At the LDA level, CaRh3C (Pm-3m) shows a repulsive spin-fluctuation interaction strength μs of 0.28.